Calculated properties

monoclinic Ba$_6$AsS$_2$I$_3$ (C2/m, #12) by r²SCAN+rVV10 → Fermi-level density of states 0.41 per eV per atom
TbPd2Ga (Pnma) by r2SCAN meta-GGA → Fermi-level density of states 0.52 per eV per atom
tetragonal BiIn$_7$Cs$_2$ (P-4m2, #115) by r2SCAN meta-GGA → Fermi-level density of states 0.40 per eV per atom
orthorhombic In$_3$Mg$_2$Sr$_3$ (Immm, #71) by r2SCAN meta-GGA → Fermi-level density of states 0.40 per eV per atom
tetragonal IrMnZr$_2$ (P4/mmm, #123) by r2SCAN meta-GGA → Fermi-level density of states 0.84 per eV per atom
rhombohedral Y$_8$As$_3$PTe$_3$ (R-3m, #166) by r²SCAN+rVV10 → Fermi-level density of states 0.45 per eV per atom
orthorhombic AgGeS$_2$ (Pmn2$_1$, #31) by r2SCAN meta-GGA → Fermi-level density of states 0.21 per eV per atom
monoclinic La$_4$SiSbSe$_2$ (P2/m, #10) by r²SCAN+rVV10 → Fermi-level density of states 0.29 per eV per atom
La3Mg3Al8 (Immm) by r2SCAN meta-GGA → Fermi-level density of states 0.41 per eV per atom
cubic GaAu$_6$Ba$_2$Si (Fm-3m, #225) by r2SCAN meta-GGA → Fermi-level density of states 0.25 per eV per atom
tetragonal GaAu$_{14}$Mg (P4/mmm, #123) by r2SCAN meta-GGA → Fermi-level density of states 0.33 per eV per atom
cubic ErAs (Fm-3m, #225) by r2SCAN meta-GGA → Fermi-level density of states 0.081 per eV per atom
CaInGe (C2/m) by r2SCAN meta-GGA → Fermi-level density of states 0.23 per eV per atom
Th2AmAs3 (Immm) by r²SCAN+rVV10 → Fermi-level density of states 0.39 per eV per atom
Mo2Rh5Pt5 (C2/m) by r2SCAN meta-GGA → Fermi-level density of states 0.74 per eV per atom
orthorhombic AlZr$_2$Ge$_3$ (Amm2, #38) by r2SCAN meta-GGA → Fermi-level density of states 0.25 per eV per atom